monoclinic Ca2 Fe1 O6 Os1 (P21/c) was studied in r2SCAN+U, where its shear modulus equals 76 GPa and its Young's modulus equals 198 GPa.
monoclinic Cu1 F4 N1 O1 (P21/m) was studied in r2SCAN+rVV10, where its shear modulus equals 20 GPa and its Young's modulus equals 53 GPa.
Within r2SCAN+rVV10, trigonal B2 Ba1 F2 N2 (P-3) is found to have a magnetic moment per atom of 0.00 Bohr magnetons per atom.
Within HSE06, trigonal Al2 As4 Ca1 Ge2 (P-3m1) is found to have a theoretical energy band gap of 0.48 eV.
Within r2SCAN, trigonal As1 Ba1 Ca2 Cd5 Mg1 P5 (P3m1) is found to have a DOS effective mass of electrons m_de of 0.22 m0, a m*_DOS,h of 0.98 m0, a minimum energy separation to the next conduction band for states near the CBM of 0.05 eV, a m*_e along the lightest axis of 0.19 m0, an effective electron mass m_n* in the direction of largest mass of 0.44 m0 and a splitting between the spin-up and spin-down conduction band minima of 0.00 eV.
Within anisotropic Eliashberg theory in r2SCAN, Sc3AlB (Pm-3m) (spin-orbit: if heavy) is found to have an anisotropic Eliashberg Tc with the r2SCAN functional (incl. SOC correction, if any) of 8.4 K.
A (113)-oriented surface of tetragonal C1 Si2 (P43212) was studied in r2SCAN (remark: may be polar), where its γ_surf equals 1.79 J m⁻².
Within Boltzmann equation in r2SCAN, tetragonal Al1 Be2 Li1 Se4 (I-4) (temperature: 300) is found to have a mean κ_lat at room temperature obtained by solving the phonon Boltzmann equation with r2SCAN force constants of 24.52 W/m·K, a minimum over directions of the r2SCAN lattice thermal conductivity (LTC) at room temperature of 23.4 W/m·K, a κ_L,max/κ_L,min at room temperature (r2SCAN, BTE) of 1.07, a r2SCAN Boltzmann-equation mean phonon linewidth relative to frequency at room temperature of 0.59 % and a proportion of κ_L due to wave-like phonon tunnelling at room temperature (Boltzmann equation, r2SCAN) of 0.31 %.
Within HSE06+D3, rhombohedral Mg1 O3 Te1 (R-3) is found to have a theoretical smallest valence-to-conduction band separation at the same k-point of 4.98 eV, a volumetric mass density of 4.69 g/cm^3 and a formation energy with respect to competing phases of 39 meV per atom.
rhombohedral B2 N2 Zr3 (R3m) was studied in r2SCAN, where its volumetric mass density equals 6.70 g/cm^3, its cohesive energy (E_coh) equals 7.05 eV/atom and its DOS at the Fermi level equals 0.194 per eV per atom.
Mg2VO3 (Immm) (temperature: 300, grain: 20) was studied in r2SCAN+U (remark: without scattering by spins), where its lattice thermal conductivity along the most conductive direction at room temperature (BTE, r2SCAN+U) equals 38.90 W/m·K, its κ_l,avg (300 K, isotopically pure, BTE, r²SCAN+U) equals 36.69 W/m·K, its r2SCAN+U phonon thermal conductivity in the a direction at room temperature from Boltzmann transport theory equals 38.90 W/m·K, its lattice contribution to the thermal conductivity along b at room temperature (Peierls–Boltzmann equation, r2SCAN with a Hubbard U correction) equals 30.96 W/m·K and its lattice thermal conductivity along the c axis at room temperature (BTE, r2SCAN+U) equals 34.59 W/m·K.
chalcopyrite CuBSe2 (I-42d) (temperature: 300) was studied in Boltzmann equation in r2SCAN, where its avg. lattice thermal conductivity (LTC) at room temperature with the r2SCAN meta-GGA equals 7.3 W/m·K, its worst-direction phonon thermal conductivity k_ph at room temperature (Boltzmann transport, r2SCAN) equals 6.95 W/m·K, its κ_L,max/κ_L,min at room temperature (r2SCAN, BTE) equals 1.15, its r2SCAN Boltzmann-equation mean phonon linewidth relative to frequency at room temperature equals 1.38 % and its proportion of κ_L due to wave-like phonon tunnelling at room temperature (Boltzmann equation, r2SCAN) equals 2.64 %.
Within r2SCAN+rVV10, trigonal Al1 Fe2 Ge2 (P3m1) is found to have a K_0 of 104 GPa.
A (110)-oriented surface of tetragonal Ag3 Li6 Sn1 (P4/mmm) was studied in r2SCAN, where its γ_surf equals 0.59 J m⁻².
cubic La4 N1 O3 (Pm-3m) was studied in r2SCAN, where its magnetic moment per atom equals 0.00 Bohr magnetons per atom.
A (100)-oriented surface of orthorhombic Br2 Cl1 Mg1 Na1 (Pnma) was studied in r2SCAN, where its γ_surf equals 0.26 J m⁻².